Within HSE06, a Sc dopant on a Nb site (Sc_Nb) in NbVO5 in Pnma (1 out of 4) (remark: doubtful) is found to have a calculated maximum gap around the Fermi energy of 1.323 eV.
SiGe in P6_3mc was studied in LDA, where its calculated maximum gap around the Fermi energy equals 0.258 eV and its calculated HOMO-LUMO gap equals 0.258 eV. As measured, Si0.5Ge0.5 (alloy, amorphous) has an optical gap of 1.43 eV (film, hydrogenated a-Si,Ge:H, about 50 at.% Ge, magnetron sputtered, Tauc plot).
divanadium pentoxide in P2_1/c was studied in r²SCAN0, where its calculated maximum gap around the Fermi energy equals 4.434 eV and its calculated HOMO-LUMO gap equals 4.434 eV. Experimentally, V2O5 (Pmmn) has a band gap of 2.2 eV (indirect).
A P dopant on a S site (PS) in CsAcS2 in R-3m (1 out of 14) was studied in r²SCAN+D3(BJ), where its calculated maximum gap around the Fermi energy equals 1.508 eV and its calculated HOMO-LUMO gap equals 0.629 eV.